Computed values

When SiC(CH3)(NCH3)2(ads) on Ru(10-11) is calculated with rev-vdW-DF2, the d(N_ads–Ru_surf), shortest is 2.07 Å, the d(Si_ads–Ru_surf), shortest is 2.38 Å, the d_max(C-N) within the adsorbate is 1.49 Å, the C–C bond length in the adsorbate is 1.52 Å and the C–Si bond distance in the adsorbate is 2.04 Å.